Computed values

## clean Ir(111), reacted GaEt3 (split into C2H5Ga (on Ir) and 2 × C2H5 (on Ir)), surface concentration Γ = 0.98 nm⁻²
r²SCAN on r²SCAN+rVV10 geometries results
remark: other products may be lower
work function (WF) of the surface with the adsorbed species: 4.54 eV

## monoclinic gallium oxide, Mg–Cl complex (Mg_Ga–Cl_O), charge +1, spin 1/2, on the O site with 3 Ga at a mean 1.91 Å and the Ga site with 6 O at a mean 2.00 Å, about C1 symmetry, nucleus: O with 3 Ga at 1.84 to 1.95 Å, 3.08 Å from the atom with the most spin
HSE06 results
smallest-magnitude principal value of the ¹⁷O hyperfine tensor: 0.24 MHz
intermediate-magnitude principal value of the ¹⁷O hyperfine tensor: 0.34 MHz
largest-magnitude principal value of the ¹⁷O hyperfine tensor: -10.4 MHz
core-polarization contribution to the ¹⁷O isotropic hyperfine coupling constant: 2.77 MHz

## Si3N4 (silicon nitride) (space group P31c), α-Si3N4-type, uniaxial tension along [2-1-10], other stresses relaxed
r²SCAN results
ε_trans along [01-10] at ε_axial = +15%: -4.5 %
ε_trans along [01-10] at ε_axial = +17.5%: -5.4 %
ε_trans along [01-10] at ε_axial = +18.4%: -5.7 %
ε_trans along [01-10] at ε_axial = +18.8%: -5.9 %
ε_trans along [01-10] at ε_axial = +19.1%: -6.1 %

## substrate-free (11-20) slab of 12 cation planes cut from hexagonal La2O3 (space group P-3m1), pristine surface, indexed using lattice parameters 3.9, 3.9 and 6.1 Å
LDA on r²SCAN+rVV10 geometries results
remark: not checked against measurements
surface energy (mean of both faces): 1.22 J/m^2
energy referenced to the hexagonal bulk (P-3m1): 261.6 meV per cation
absolute value of the vacuum-level discontinuity across the film: 0.00 eV

## a-InGaZnO (In:Ga:Zn = 3:1:1), O atom (neighbours Zn at 2.06 Å (which has 4 O), In at 2.14 Å (6 O), In at 2.20 Å (5 O), In at 2.22 Å (5 O); 2.68 Å from the defect) at an O vacancy (charge +2; the missing O was bonded to 2 In and 2 Zn; nearest metals Zn at 2.2 Å, In at 2.5 Å, Zn at 2.6 Å, In at 2.7 Å and Zn at 3.6 Å)
r²SCAN results
remark: such values missed their lab check; a learned potential made the glass; the sign means little, as η is near 1
¹⁷O C_Q: 1.26 MHz
EFG asymmetry parameter η: 0.96

## thermal ALD of WSi2 on Si-terminated tetragonal WSi2(112) from WOCl4, then SiH2I2, doses: 10 Pa for 2 s then 100 Pa for 10 s, with 5 s purges
a mean-field microkinetic model on r²SCAN+rVV10//rev-vdW-DF2 (worse than guessing on published processes) results
remark: this model missed its lab check; some by-products' volatility is assumed; saturation is unsure, as dense layers rebuild the surface; no growth of WSi2, with solid SiO2 favoured; that may be false, as this functional puts deposition too far uphill
net Si gain per ALD cycle at a substrate temperature of 300 °C: 0.036 atoms/nm²
net W gain per ALD cycle at a substrate temperature of 300 °C: 0.00 atoms/nm²

## (001)-oriented polar orthorhombic HfO2 (space group Pca2_1) between short-circuited titanium-terminated TiN(111) electrodes, 8 cation planes thick, rock-salt TiN strained to fit the film, abrupt single-domain model, polarization counted from cubic fluorite, with 1/2 O removed and 1/2 N added for each outermost cation at its top interface, polarized toward the top interface
PBEsol on r²SCAN+rVV10 geometries results
remark: the same calculation in HSE06 missed its lab check; a band edge is near the Fermi level in r2SCAN+rVV10, so carriers may spill into the film; electrons in the film probably pin an interface's barrier
n-type SBH (polarization away from the interface): 0.85 eV
electron injection barrier at the electrode to which the polarization points: 0.27 eV
p-type SBH (polarization away from the interface): 3.50 eV
p-type SBH (polarization into the interface): 4.07 eV

## TaN (tantalum nitride) (space group P-6m2), substitutional Sb impurity at the Ta site
r²SCAN results
Bader charge on Sb: 0.85 e
Sb magnetic moment: 0 μB
relaxation volume ΔV_rel: 4.9 Å³
minimum Sb-N distance: 2.38 Å
minimum Sb-Ta distance: 2.91 Å